With scalar-relativistic r2SCAN, we obtain for an isolated Cu⁰–Y⁰ atom pair (energetically lowest electronic state obtained) a HOMO eigenvalue at an interatomic distance of 1.2 Å of -3.69 eV, a HOMO eigenvalue at an interatomic distance of 1.3 Å of -3.64 eV, a HOMO eigenvalue at an interatomic distance of 1.4 Å of -3.54 eV, a HOMO eigenvalue at an interatomic distance of 1.5 Å of -3.40 eV, a HOMO eigenvalue at an interatomic distance of 1.6 Å of -3.23 eV and a HOMO eigenvalue at an interatomic distance of 1.8 Å of -3.43 eV. With scalar-relativistic r2SCAN, we obtain for an isolated Se⁰–Ba⁰ atom pair (energetically lowest electronic state obtained) a HOMO eigenvalue at an interatomic distance of 2.2 Å of -3.60 eV and a HOMO eigenvalue at an interatomic distance of 2.4 Å of -3.85 eV. Calculations on an isolated Ru⁰–Pd⁰ atom pair (energetically lowest electronic state obtained) with scalar-relativistic r2SCAN yield a HOMO eigenvalue at an interatomic distance of 0.35 Å of -5.30 eV, a HOMO eigenvalue at an interatomic distance of 0.4 Å of -4.87 eV, a HOMO eigenvalue at an interatomic distance of 0.45 Å of -4.71 eV, a HOMO eigenvalue at an interatomic distance of 0.5 Å of -4.52 eV, a HOMO eigenvalue at an interatomic distance of 0.6 Å of -4.88 eV and a HOMO eigenvalue at an interatomic distance of 0.7 Å of -4.02 eV. With scalar-relativistic r2SCAN, we obtain for an isolated Sc⁰–Kr⁰ atom pair (energetically lowest electronic state obtained) a HOMO eigenvalue at an interatomic distance of 2 Å of -2.85 eV, a HOMO eigenvalue at an interatomic distance of 2.2 Å of -3.05 eV, a HOMO eigenvalue at an interatomic distance of 2.4 Å of -3.19 eV, a HOMO eigenvalue at an interatomic distance of 2.6 Å of -3.15 eV, a HOMO eigenvalue at an interatomic distance of 2.8 Å of -3.27 eV and a HOMO eigenvalue at an interatomic distance of 3 Å of -3.37 eV.